Computed values

Calculations on a neutral In atom on Si's site in biaxially strained (−1.5%) clean Si(001)-(2×1) (periodic surface cell, 2.29 nm²) with r2SCAN+rVV10 yield an average In–host bond length in the topmost atomic layer of 2.54 angstrom, an avg. In-host bond length (In in atomic layer 2) of 2.67 angstrom, a mean length of the In atom's bonds to the host (in the third atomic layer (between the dimer rows)) of 2.56 Å, a mean length of the In atom's bonds to the host (in the third atomic layer (under a dimer row)) of 2.74 Å, a mean length of the In atom's bonds to the host (in the fourth atomic layer (between the dimer rows)) of 2.55 Å and a mean bond length ⟨d(In–host)⟩ for In at a site in the 6th atomic layer of 2.52 angstrom.